Calculated properties

amorphous InGaZnO4 with a low mass density of 5.53 g cm⁻³, Zn atom (bonded to 4 O; 3.43 Å from the defect) at interstitial H (charge +1; as a hydroxyl; nearest metals Ga at 2.5 Å, In at 2.7 Å, In at 2.7 Å, In at 2.8 Å and Zn at 3.1 Å) by HSE06 on r2SCAN geometries (remark: such values missed their lab check; a learned potential made the glass) → ⁶⁷Zn NQCC (C_Q) 25.4 MHz